DFT results

At the r2SCAN level, triclinic Zr4Hf3ON6 in P1, no. 1 (far pair) (remark: doubtful) shows an interaction energy of the pair (negative for attraction) of 0.315 eV.